Relaxed structures from a DFT study of interstitial O near the interface of SiO2 on the polar faces of 4H-SiC (model 3)

They can include metastable forms and reference structures, such as a clean host or a free molecule. Learned potentials proposed many of the starting structures, and made any amorphous part.

A periodic cell (C91H8O63Si119, charge -1, net moment 1 μB), relaxed in r2SCAN:
281
Lattice="11.0972 0 0 -0.4268 11.089 0 -0.2774 0.1456 26.3739" pbc="T T T"
C 4.119 4.497 0.596
C 3.271 7.485 0.575
C 0.034 0.054 0.734
C 8.03 0.79 0.658
C 5.026 1.526 0.687
C 1.955 2.185 0.74
C 10.126 3.014 0.716
C 7.13 3.765 0.666
C 1.151 5.222 0.733
C 6.309 6.71 0.748
C 5.506 9.647 0.664
C 9.294 5.968 0.779
C 0.33 8.173 0.779
C 8.508 8.983 0.807
C 2.411 10.411 0.826
Si 3.713 2.753 1.225
Si 9.768 1.264 1.262
Si 6.735 2.028 1.298
Si 0.723 3.499 1.325
Si 8.845 4.243 1.309
Si 5.846 4.982 1.294
Si 2.863 5.741 1.255
Si 8.026 7.205 1.331
Si 5.009 7.942 1.288
Si 4.186 10.885 1.27
Si -0.108 6.457 1.356
Si 2.027 8.658 1.361
Si 10.226 9.447 1.394
Si 7.171 10.185 1.356
Si 1.621 0.544 1.606
C 9.728 1.276 3.188
C 6.725 2.021 3.187
C 3.72 2.76 3.154
C 0.745 3.498 3.218
C 8.852 4.236 3.203
C 5.856 4.98 3.184
C 2.882 5.73 3.168
C -0.1 6.459 3.239
C 8.014 7.216 3.218
C 5.007 7.94 3.186
C 2.038 8.665 3.249
C 7.164 10.162 3.228
C 4.167 10.887 3.186
C 10.175 9.425 3.271
C 1.612 0.542 3.396
Si 6.299 0.297 3.839
Si 8.437 2.509 3.828
Si 5.435 3.255 3.812
Si 2.457 4 3.82
Si 7.574 5.474 3.829
Si 4.582 6.215 3.824
Si 6.721 8.431 3.84
Si 3.342 1.047 3.876
Si 0.31 1.792 3.897
Si 10.563 4.735 3.852
Si 1.608 6.943 3.863
Si 9.724 7.695 3.87
Si 3.741 9.168 3.852
Si 0.766 9.885 3.936
Si 8.878 10.652 3.864
C 6.301 0.292 5.732
C 8.436 2.51 5.726
C 5.442 3.254 5.711
C 2.462 3.998 5.723
C 10.571 4.737 5.745
C 7.577 5.474 5.724
C 4.587 6.215 5.721
C 6.721 8.426 5.733
C 3.74 9.171 5.747
C 3.33 1.043 5.762
C 0.32 1.785 5.776
C 1.61 6.949 5.755
C 9.719 7.693 5.76
C 0.761 9.899 5.807
C 8.868 10.646 5.754
Si 6.723 2.02 6.348
Si 5.866 4.982 6.348
Si 1.612 0.551 6.401
Si 9.713 1.283 6.38
Si 3.742 2.771 6.367
Si 0.758 3.512 6.38
Si 8.862 4.242 6.355
Si 2.887 5.719 6.372
Si -0.098 6.462 6.386
Si 8.007 7.198 6.365
Si 5.015 7.934 6.369
Si 2.041 8.668 6.407
Si 10.143 9.413 6.407
Si 7.156 10.147 6.368
Si 4.172 10.892 6.381
C 6.721 2.015 8.227
C 3.736 2.769 8.247
C 8.869 4.246 8.234
C 5.864 4.982 8.234
C 8.012 7.199 8.245
C 1.608 0.551 8.29
C 9.717 1.278 8.251
C 0.763 3.511 8.266
C 2.884 5.721 8.261
C -0.093 6.471 8.273
C 5.012 7.93 8.255
C 2.037 8.672 8.292
C 10.145 9.417 8.292
C 7.158 10.137 8.252
C 4.165 10.889 8.26
Si 7.155 3.746 8.844
Si 10.991 0.055 8.928
Si 8.008 0.78 8.865
Si 5.006 1.532 8.88
Si 2.042 2.28 8.919
Si 10.147 3.004 8.873
Si 4.154 4.486 8.891
Si 1.181 5.237 8.912
Si 9.295 5.978 8.888
Si 6.309 6.709 8.875
Si 3.309 7.436 8.924
Si 0.329 8.193 8.942
Si 8.444 8.91 8.921
Si 5.446 9.654 8.889
Si 2.462 10.4 8.92
C 8.004 0.767 10.731
C 10.148 2.998 10.744
C 7.158 3.743 10.706
C -0.111 0.063 10.83
C 4.996 1.529 10.762
C 2.045 2.288 10.822
C 4.145 4.486 10.781
C 1.175 5.243 10.808
C 9.308 5.983 10.774
C 6.316 6.71 10.752
C 3.3 7.431 10.829
C 8.458 8.898 10.825
C 5.445 9.646 10.768
C 2.46 10.404 10.811
C 0.334 8.206 10.851
Si 6.722 2.006 11.314
Si 8.875 4.242 11.321
Si 5.875 4.979 11.319
Si 1.609 0.557 11.441
Si 9.67 1.296 11.42
Si 0.739 3.517 11.412
Si 5.025 7.918 11.405
Si 7.161 10.132 11.393
Si 4.18 10.886 11.415
Si 3.762 2.776 11.476
Si 2.871 5.702 11.479
Si -0.092 6.479 11.465
Si 8.015 7.164 11.463
Si 2.043 8.693 11.487
Si 10.15 9.435 11.513
C 6.714 1.975 13.126
C 8.899 4.253 13.139
C 5.857 4.982 13.131
C 7.162 10.101 13.24
C 1.612 0.593 13.318
C 9.625 1.315 13.318
C 0.71 3.526 13.287
C 5.025 7.885 13.275
C 4.204 10.876 13.296
C 3.793 2.781 13.45
C 2.863 5.68 13.434
C -0.074 6.49 13.378
C 8.009 7.124 13.408
C 2.062 8.717 13.406
C 10.16 9.465 13.456
Si 0.24 1.8 13.832
Si 6.365 0.294 13.854
Si 3.372 1.02 13.925
Si 8.285 2.642 13.877
Si 5.655 3.292 13.906
Si 10.507 4.762 13.886
Si 7.533 5.266 13.902
Si 4.634 6.141 13.87
Si 6.725 8.39 13.894
Si 2.388 3.916 14.042
Si 1.637 6.997 14.029
Si 9.713 7.701 14.027
Si 3.821 9.152 13.959
Si 8.789 10.684 13.994
Si 0.8 9.995 14.058
C 7.169 3.731 15.122
O 6.583 0.371 15.432
O 0.09 1.881 15.442
O 3.421 0.857 15.548
O 10.206 4.832 15.516
O 4.856 5.916 15.475
H 9.725 7.679 15.509
O 6.607 8.404 15.52
O 4.058 9.075 15.593
O 8.558 10.784 15.585
O 2.048 3.642 15.674
O 1.733 7.186 15.665
O 1.016 10.245 15.7
H 7.177 3.699 16.206
Si 1.009 2.649 16.517
Si 5.389 8.814 16.54
Si 2.394 0.166 16.591
Si 7.246 10.907 16.679
Si 10.496 4.88 17.105
Si 4.679 6.035 17.071
Si 1.843 6.747 17.22
O 1.697 1.447 17.333
O 7.755 1.321 17.398
O 5.879 10.075 17.372
O 0.003 3.433 17.513
O 3.136 5.826 17.457
O 0.555 5.887 17.513
O 5.12 7.528 17.503
O 5.489 4.862 17.812
O 8.113 9.926 17.755
O 2.699 10.525 17.816
O 9.299 5.477 18.026
O 1.831 7.843 18.412
Si 7.569 1.683 18.921
O 7.034 3.214 19.095
Si 5.709 4.116 19.228
Si 9.618 6.263 19.438
O 10.51 7.631 19.436
Si 2.574 10.53 19.426
O 4.443 3.189 19.647
O 6.497 0.717 19.696
Si 0.907 8.214 19.707
O 8.972 1.607 19.752
O 1.151 9.823 19.84
O 3.815 9.611 19.93
O 8.175 6.647 20.032
O 3.063 0.935 20.074
O 10.422 5.162 20.345
O 5.927 5.254 20.359
O 5.898 7.902 20.508
Si 3.842 2.179 20.771
Si 6.759 6.569 20.786
Si 4.782 8.948 21.035
O 1.372 7.616 21.159
Si 6.273 0.618 21.297
Si 9.041 1.679 21.35
O 5.021 1.56 21.698
O 2.9 3.034 21.769
O 9.419 3.169 21.82
Si 10.345 4.484 21.805
O 5.563 10.178 21.764
O 10.125 0.657 21.981
O 7.608 1.226 21.989
O 3.834 8.116 22.047
O 2.801 5.689 22.093
Si 2.482 7.271 22.282
O 7.084 6.407 22.376
O 0.681 4.154 22.454
Si 2.284 4.25 22.623
O 9.62 5.55 22.762
O 8.744 9.638 23.248
Si 8.241 6.004 23.416
Si 9.5 11.065 23.419
O 2.023 7.591 23.849
O -0.128 11.027 24.099
O 2.693 4.194 24.212
O 8.672 7.279 24.299
Si 8.065 8.742 24.411
O 9.036 0.829 24.459
O 7.749 4.929 24.495
O 6.458 8.623 24.521
O 5.269 4.115 24.604
O 7.154 2.437 24.656
O 3.963 9.112 24.679
O 5.958 11.11 24.661
O 4.088 6.404 24.754
Si 3.172 7.729 25.036
Si 3.912 4.821 25.1
Si 7.597 0.995 25.176
Si 6.753 3.88 25.186
Si 5.387 9.678 25.181
Si 0.818 0.393 25.548
O 1.36 1.967 25.693
O 8.55 9.435 25.784
O 1.742 10.549 25.775
H 4.755 1.656 25.962
H 9.883 3.182 25.992
H 0.822 5.361 26.007
H 6.052 6.854 26.027
H 9.05 6.129 26.064
H 0.052 8.33 26.055

A periodic cell (C91H8O63Si119), relaxed in r2SCAN:
281
Lattice="11.0972 0 0 -0.4268 11.089 0 -0.2774 0.1456 26.3739" pbc="T T T"
C 4.134 4.514 0.589
C 3.261 7.504 0.583
C 0.024 0.064 0.731
C 8.019 0.793 0.661
C 5.024 1.535 0.685
C 1.953 2.196 0.734
C 10.123 3.021 0.722
C 7.138 3.766 0.696
C 1.15 5.231 0.732
C 5.502 9.648 0.667
C 9.294 5.979 0.799
C 6.308 6.715 0.754
C 0.325 8.183 0.782
C 8.501 8.983 0.811
C 2.401 10.422 0.82
Si 3.712 2.766 1.213
Si 2.863 5.752 1.248
Si 9.76 1.272 1.261
Si 6.731 2.031 1.308
Si 0.721 3.508 1.323
Si 8.849 4.251 1.325
Si 5.852 4.989 1.304
Si 8.023 7.211 1.345
Si 5.004 7.948 1.292
Si 4.179 10.892 1.263
Si -0.108 6.467 1.363
Si 2.018 8.672 1.367
Si 10.219 9.455 1.392
Si 7.166 10.188 1.358
Si 1.615 0.556 1.601
C 3.718 2.771 3.147
C 9.722 1.284 3.188
C 6.721 2.026 3.195
C 0.743 3.507 3.217
C 8.853 4.245 3.216
C 5.856 4.989 3.191
C 2.881 5.739 3.164
C -0.1 6.468 3.245
C 8.011 7.223 3.227
C 5.004 7.948 3.189
C 7.16 10.169 3.23
C 4.162 10.896 3.182
C 2.033 8.677 3.252
C 10.17 9.434 3.271
C 1.608 0.552 3.393
Si 6.295 0.304 3.838
Si 8.435 2.516 3.83
Si 5.432 3.263 3.81
Si 2.455 4.01 3.814
Si 7.573 5.482 3.834
Si 4.579 6.223 3.823
Si 6.717 8.439 3.841
Si 3.737 9.177 3.849
Si 3.338 1.057 3.868
Si 0.306 1.801 3.893
Si 10.563 4.744 3.854
Si 1.608 6.953 3.861
Si 9.722 7.704 3.871
Si 0.761 9.896 3.933
Si 8.874 10.66 3.862
C 6.297 0.3 5.732
C 8.433 2.518 5.728
C 5.439 3.263 5.711
C 2.46 4.008 5.721
C 10.57 4.747 5.747
C 7.575 5.482 5.729
C 4.584 6.224 5.721
C 6.718 8.434 5.735
C 3.737 9.181 5.746
C 3.326 1.053 5.758
C 0.317 1.795 5.774
C 1.61 6.958 5.755
C 9.717 7.702 5.761
C 0.757 9.909 5.806
C 8.865 10.654 5.755
Si 6.72 2.029 6.342
Si 5.862 4.99 6.343
Si 1.608 0.561 6.394
Si 9.71 1.291 6.375
Si 3.738 2.781 6.36
Si 0.756 3.521 6.376
Si 8.861 4.249 6.351
Si 2.885 5.728 6.367
Si -0.097 6.472 6.381
Si 8.005 7.207 6.361
Si 5.011 7.943 6.363
Si 2.038 8.677 6.4
Si 10.14 9.422 6.403
Si 7.153 10.155 6.363
Si 4.168 10.901 6.374
C 6.719 2.026 8.226
C 3.732 2.779 8.243
C 8.869 4.254 8.233
C 5.861 4.992 8.23
C 8.011 7.209 8.245
C 1.604 0.561 8.289
C 9.715 1.287 8.251
C 0.76 3.52 8.266
C 2.881 5.73 8.259
C -0.092 6.481 8.271
C 5.008 7.94 8.252
C 2.034 8.682 8.29
C 10.143 9.426 8.294
C 7.155 10.147 8.25
C 4.161 10.899 8.256
Si 7.153 3.76 8.832
Si 10.988 0.065 8.922
Si 8.006 0.789 8.856
Si 5.002 1.543 8.866
Si 2.039 2.29 8.912
Si 10.145 3.01 8.868
Si 4.151 4.496 8.883
Si 1.179 5.246 8.905
Si 9.298 5.986 8.875
Si 6.306 6.718 8.864
Si 3.305 7.445 8.915
Si 0.329 8.202 8.938
Si 8.441 8.922 8.912
Si 5.442 9.664 8.878
Si 2.456 10.409 8.91
C 8 0.777 10.728
C 10.146 3.001 10.748
C 7.158 3.763 10.697
C 6.314 6.722 10.743
C -0.115 0.072 10.833
C 4.992 1.542 10.751
C 2.043 2.297 10.82
C 4.143 4.497 10.778
C 1.173 5.25 10.805
C 9.315 5.99 10.761
C 3.297 7.441 10.825
C 8.453 8.912 10.825
C 5.44 9.657 10.763
C 2.454 10.415 10.806
C 0.336 8.216 10.858
Si 6.719 2.029 11.281
Si 8.877 4.254 11.308
Si 5.871 4.994 11.309
Si 1.605 0.568 11.433
Si 9.664 1.3 11.418
Si 0.737 3.525 11.405
Si 8.021 7.166 11.431
Si 5.02 7.927 11.389
Si 7.152 10.145 11.38
Si 4.171 10.898 11.389
Si 3.759 2.786 11.463
Si 2.868 5.712 11.469
Si -0.089 6.486 11.459
Si 2.049 8.705 11.486
Si 10.148 9.443 11.503
C 6.714 2.01 13.092
C 8.903 4.265 13.131
C 5.852 5 13.128
C 1.606 0.601 13.318
C 9.612 1.309 13.343
C 0.708 3.532 13.285
C 5.025 7.894 13.264
C 7.14 10.12 13.252
C 4.194 10.894 13.275
C 3.791 2.791 13.446
C 2.86 5.692 13.428
C -0.065 6.498 13.38
C 8.027 7.121 13.357
C 2.082 8.735 13.422
C 10.156 9.467 13.46
Si 6.329 0.344 13.771
Si 0.236 1.809 13.831
Si 6.74 8.363 13.838
Si 3.362 1.033 13.914
Si 8.283 2.664 13.859
Si 5.647 3.312 13.892
Si 10.511 4.771 13.885
Si 7.535 5.278 13.882
Si 4.624 6.154 13.866
Si 2.389 3.931 14.03
Si 1.646 7.012 14.032
Si 9.713 7.695 14.009
Si 3.856 9.173 13.97
Si 8.784 10.665 13.98
Si 0.802 10.001 14.051
C 7.163 3.74 15.111
O 6.471 0.562 15.387
O 0.079 1.899 15.442
O 3.428 0.833 15.54
O 10.205 4.833 15.519
O 4.808 5.957 15.482
H 9.699 7.67 15.493
O 6.704 8.257 15.461
O 4.227 9.153 15.608
O 8.481 10.658 15.614
O 2.059 3.659 15.666
O 1.762 7.23 15.667
O 0.998 10.248 15.7
H 7.172 3.73 16.196
Si 7.142 11.093 16.439
Si 1.015 2.672 16.501
Si 5.56 8.753 16.498
Si 2.376 0.175 16.573
Si 10.52 4.884 17.102
Si 4.684 6.074 17.081
Si 1.829 6.824 17.233
O 1.688 1.46 17.307
O 6.325 9.953 17.271
O 7.987 1.176 17.446
O 0.034 3.446 17.516
O 0.567 5.912 17.488
O 3.152 5.966 17.531
O 5.252 7.534 17.511
O 5.461 4.866 17.79
O 2.624 10.578 17.864
O 9.339 5.411 18.077
O 1.729 7.945 18.395
Si 7.601 1.639 18.923
O 6.982 3.127 18.904
Si 5.671 4.03 19.15
Si 2.205 10.769 19.416
O 4.402 3.093 19.508
Si 9.688 6.126 19.515
O 10.468 7.562 19.495
O 6.539 0.62 19.613
Si 0.814 8.287 19.699
O 4.228 9.065 19.651
O 0.838 9.929 19.717
O 8.964 1.66 19.795
O 2.641 1.176 20.047
O 8.25 6.382 20.166
O 3.471 10.165 20.288
O 5.934 5.058 20.368
O 10.561 5.06 20.395
Si 3.737 2.201 20.696
O 6.106 7.671 20.765
Si 6.846 6.263 20.922
Si 4.961 8.735 21.105
Si 6.211 0.532 21.209
O 1.397 7.834 21.151
Si 8.958 1.706 21.405
O 4.881 1.395 21.512
O 5.659 10.08 21.699
O 3.042 3.177 21.759
O 7.476 1.27 21.933
O 9.352 3.19 21.89
Si 10.412 4.41 21.872
O 10.023 0.649 21.995
O 2.598 5.759 22.104
O 3.877 8.064 22.087
Si 2.437 7.359 22.298
O 0.714 3.955 22.52
O 7.143 5.971 22.481
Si 2.296 4.273 22.655
O 9.789 5.553 22.821
O 8.722 9.615 23.267
Si 9.452 11.055 23.443
Si 8.373 5.854 23.502
O 1.977 7.694 23.855
O -0.167 11.047 24.099
O 2.787 4.202 24.211
O 8.624 7.231 24.284
O 8.979 0.851 24.445
Si 8.034 8.701 24.412
O 6.424 8.589 24.511
O 5.402 4.343 24.602
O 8.028 4.755 24.614
O 5.952 11.078 24.647
O 7.005 2.402 24.678
O 4.035 6.469 24.739
O 3.934 9.157 24.685
Si 3.129 7.787 25.046
Si 3.971 4.887 25.102
Si 7.55 0.99 25.185
Si 6.814 3.884 25.225
Si 5.376 9.664 25.186
Si 0.803 0.406 25.545
O 1.352 1.979 25.687
O 8.526 9.402 25.778
O 1.723 10.554 25.77
H 4.763 1.664 25.96
H 9.874 3.2 25.998
H 0.815 5.372 26.007
H 6.05 6.859 26.032
H 9.054 6.139 26.087
H 0.05 8.338 26.057

A periodic cell (C91H8O63Si119), relaxed in r2SCAN:
281
Lattice="11.0972 0 0 -0.4268 11.089 0 -0.2774 0.1456 26.3739" pbc="T T T"
C 4.107 4.488 0.596
C 3.269 7.478 0.579
C 0.032 0.051 0.734
C 8.025 0.789 0.665
C 5.022 1.522 0.691
C 1.951 2.182 0.744
C 10.122 3.011 0.717
C 7.12 3.76 0.67
C 1.146 5.22 0.735
C 6.303 6.704 0.747
C 5.501 9.641 0.661
C 9.291 5.965 0.782
C 0.327 8.171 0.781
C 8.506 8.981 0.811
C 2.408 10.407 0.826
Si 3.708 2.748 1.23
Si 9.767 1.262 1.264
Si 6.729 2.025 1.304
Si 0.719 3.497 1.325
Si 8.839 4.241 1.308
Si 5.837 4.979 1.293
Si 2.858 5.736 1.257
Si 8.022 7.202 1.331
Si 5.006 7.938 1.289
Si 4.183 10.88 1.269
Si -0.111 6.455 1.358
Si 2.024 8.654 1.361
Si 10.225 9.445 1.397
Si 7.167 10.182 1.356
Si 1.619 0.541 1.608
C 9.728 1.276 3.19
C 6.724 2.021 3.192
C 3.72 2.76 3.158
C 0.745 3.499 3.219
C 8.851 4.237 3.204
C 5.854 4.98 3.185
C 2.882 5.73 3.17
C -0.1 6.46 3.242
C 8.014 7.217 3.218
C 5.007 7.941 3.187
C 2.038 8.666 3.25
C 7.163 10.163 3.229
C 4.167 10.887 3.187
C 10.176 9.426 3.274
C 1.613 0.543 3.399
Si 6.299 0.298 3.839
Si 8.438 2.51 3.828
Si 5.435 3.256 3.812
Si 2.457 4.001 3.82
Si 7.574 5.476 3.827
Si 4.581 6.216 3.823
Si 6.722 8.432 3.839
Si 3.343 1.047 3.876
Si 0.311 1.793 3.897
Si 10.563 4.737 3.851
Si 1.609 6.944 3.863
Si 9.724 7.697 3.87
Si 3.742 9.169 3.851
Si 0.767 9.886 3.936
Si 8.879 10.653 3.863
C 6.304 0.297 5.734
C 8.441 2.515 5.728
C 5.445 3.259 5.713
C 2.465 4.003 5.726
C 10.575 4.742 5.747
C 7.581 5.478 5.725
C 4.59 6.22 5.722
C 6.725 8.431 5.734
C 3.744 9.176 5.748
C 3.333 1.048 5.764
C 0.325 1.791 5.778
C 1.615 6.954 5.757
C 9.723 7.698 5.762
C 0.765 9.904 5.811
C 8.873 10.65 5.756
Si 6.728 2.026 6.344
Si 5.869 4.988 6.344
Si 1.616 0.556 6.4
Si 9.718 1.288 6.378
Si 3.745 2.777 6.364
Si 0.762 3.517 6.38
Si 8.868 4.247 6.351
Si 2.892 5.724 6.371
Si -0.091 6.468 6.383
Si 8.012 7.203 6.362
Si 5.018 7.939 6.366
Si 2.046 8.673 6.405
Si 10.148 9.418 6.406
Si 7.161 10.152 6.364
Si 4.176 10.897 6.378
C 6.729 2.026 8.228
C 3.742 2.779 8.248
C 8.88 4.255 8.234
C 5.87 4.992 8.232
C 8.022 7.208 8.247
C 1.615 0.56 8.294
C 9.726 1.287 8.254
C 0.77 3.52 8.271
C 2.891 5.73 8.264
C -0.081 6.48 8.275
C 5.018 7.939 8.256
C 2.045 8.681 8.295
C 10.154 9.425 8.298
C 7.166 10.147 8.253
C 4.171 10.898 8.26
Si 7.165 3.762 8.833
Si 10.999 0.064 8.928
Si 8.018 0.789 8.859
Si 5.013 1.544 8.869
Si 2.05 2.289 8.918
Si 10.156 3.011 8.873
Si 4.161 4.496 8.888
Si 1.19 5.246 8.913
Si 9.308 5.986 8.879
Si 6.317 6.719 8.867
Si 3.316 7.445 8.922
Si 0.34 8.202 8.943
Si 8.453 8.922 8.917
Si 5.454 9.664 8.882
Si 2.467 10.409 8.916
C 8.015 0.782 10.731
C 7.172 3.769 10.698
C 6.328 6.726 10.747
C -0.101 0.075 10.84
C 5.006 1.547 10.754
C 2.056 2.298 10.829
C 10.16 3.005 10.753
C 4.156 4.5 10.784
C 1.188 5.252 10.815
C 9.329 5.994 10.766
C 3.312 7.443 10.834
C 8.468 8.915 10.831
C 5.455 9.662 10.766
C 2.468 10.416 10.812
C 0.351 8.219 10.865
Si 6.734 2.036 11.28
Si 8.892 4.259 11.313
Si 5.885 4.998 11.312
Si 1.62 0.569 11.444
Si 9.68 1.305 11.424
Si 0.752 3.526 11.417
Si 8.035 7.171 11.437
Si 5.036 7.933 11.394
Si 7.167 10.15 11.383
Si 4.185 10.904 11.392
Si 3.772 2.789 11.471
Si 2.884 5.714 11.482
Si -0.075 6.489 11.466
Si 2.064 8.708 11.496
Si 10.165 9.447 11.513
C 6.732 2.023 13.088
C 8.921 4.274 13.136
C 5.867 5.009 13.13
C 1.625 0.604 13.33
C 9.631 1.319 13.348
C 0.725 3.534 13.3
C 5.046 7.906 13.268
C 7.16 10.131 13.256
C 4.211 10.906 13.275
C -0.049 6.503 13.387
C 8.042 7.13 13.366
C 2.102 8.74 13.434
C 3.807 2.797 13.457
C 2.879 5.696 13.45
C 10.178 9.474 13.473
Si 6.346 0.358 13.765
Si 0.257 1.81 13.848
Si 6.759 8.377 13.848
Si 3.381 1.039 13.93
Si 8.299 2.674 13.861
Si 5.662 3.321 13.894
Si 10.53 4.776 13.895
Si 7.55 5.286 13.885
Si 4.648 6.168 13.872
Si 1.661 7.017 14.045
Si 9.731 7.701 14.019
Si 3.878 9.188 13.97
Si 8.806 10.676 13.981
Si 2.405 3.93 14.053
Si 0.829 10.008 14.077
C 7.178 3.751 15.111
O 6.492 0.597 15.377
O 0.11 1.87 15.462
O 10.233 4.835 15.529
O 4.873 6.003 15.486
H 9.716 7.67 15.502
O 6.732 8.293 15.475
O 3.454 0.844 15.555
O 4.263 9.198 15.602
O 8.508 10.682 15.614
O 2.07 3.641 15.688
O 1.751 7.231 15.684
O 1.046 10.246 15.725
H 7.185 3.754 16.196
Si 7.181 11.164 16.425
Si 1.038 2.642 16.531
Si 5.593 8.818 16.502
Si 2.439 0.159 16.615
Si 10.536 4.879 17.116
Si 4.719 6.133 17.08
Si 1.852 6.797 17.241
O 8.069 1.321 17.344
O 1.732 1.44 17.346
O 6.369 10.026 17.269
O 0.024 3.422 17.525
O 0.611 5.867 17.521
O 3.188 5.951 17.495
O 5.234 7.614 17.521
O 5.498 4.943 17.815
O 2.755 10.513 17.842
O 9.341 5.47 18.042
O 1.799 7.885 18.436
Si 7.617 1.827 18.791
O 7.126 3.355 18.905
O 6.208 1.047 19.192
Si 5.749 4.175 19.207
O 10.491 7.636 19.432
Si 9.614 6.257 19.461
Si 2.558 10.533 19.457
O 4.537 3.201 19.661
Si 0.873 8.251 19.729
O 8.834 1.524 19.794
O 1.098 9.869 19.817
O 3.058 0.965 20.027
O 8.157 6.7 19.981
O 6.118 10.944 19.968
O 3.726 9.59 20.092
O 10.375 5.164 20.411
O 5.975 5.264 20.375
O 5.882 7.922 20.565
Si 3.886 2.164 20.741
Si 6.779 6.598 20.803
O 1.301 7.689 21.199
Si 4.701 8.862 21.164
Si 8.936 1.635 21.397
Si 6.211 0.373 21.519
O 5.022 1.44 21.646
O 2.966 3.019 21.759
O 9.263 3.16 21.779
Si 10.298 4.4 21.836
O 10.077 0.665 21.989
O 7.534 1.13 22.055
O 2.558 5.63 22.089
O 3.791 7.908 22.074
O 5.401 10.006 22.117
Si 2.363 7.216 22.325
O 0.62 3.908 22.421
O 7.167 6.417 22.367
Si 2.214 4.15 22.628
O 9.663 5.455 22.867
O 8.736 9.639 23.253
Si 9.495 11.062 23.437
Si 8.275 5.991 23.452
O 1.961 7.581 23.891
O -0.125 11.035 24.092
O 2.659 4.137 24.206
O 8.72 7.281 24.299
Si 8.078 8.732 24.424
O 9.033 0.831 24.471
O 7.693 4.957 24.519
O 6.474 8.597 24.544
O 5.237 4.076 24.606
O 7.158 2.438 24.655
O 4.034 6.364 24.731
O 3.969 9.073 24.668
O 5.965 11.097 24.665
Si 3.153 7.708 25.044
Si 3.876 4.783 25.095
Si 7.593 0.994 25.19
Si 6.726 3.872 25.195
Si 5.388 9.657 25.178
Si 0.819 0.39 25.55
O 1.36 1.963 25.696
O 8.56 9.437 25.788
O 1.742 10.544 25.773
H 4.752 1.654 25.966
H 9.88 3.18 25.992
H 0.815 5.362 26.009
H 6.044 6.846 26.026
H 9.053 6.128 26.067
H 0.049 8.327 26.057
